HSE06//r2SCAN+rVV10 gives the removal of one surface atom as SiH(g) on initially bare 4H-SiC(11$\bar{2}$0) slab + 3.7 H nm⁻² (1.07 nm² surface cell) (remark: not checked against measurements; an upper bound) a minimum removal energy over the sites sampled, any ligands coming from the surface of 9.37 eV. HSE06//r2SCAN+rVV10 predicts that the removal of one surface atom as TiF4(g) on fluorinated anatase TiO$_2$(001) with 4.7 terminal F per nm², after replacement of 3.1 O per nm² by 2 F each (1.28 nm² surface cell) (remark: not checked against measurements; a rebuilt layer, which a real surface needn't reach; an upper bound) has a minimum removal energy over the sites sampled, any ligands coming from the surface of 2.64 eV. r2SCAN+rVV10 gives the removal of one surface atom as SiCl(g) on Cl/Si(111), coverage 1.3 Cl nm⁻², adsorbed on the clean 2×2 adatom/rest-atom reconstruction (1.53 nm² surface cell) (remark: not checked against measurements; an upper bound) a minimum removal energy over the sites sampled, any ligands coming from the surface of 6.07 eV. RPBE//r2SCAN+rVV10 predicts that the removal of one surface atom as GeCl2(g) on germanium (100)-(2×1) with a single hydrogen on each dimer atom, after 1.6 H per nm² are replaced by chlorine (1.28 nm² surface cell) (remark: not checked against measurements; an upper bound) has a minimum removal energy over the sites sampled, any ligands coming from the surface of 3.20 eV.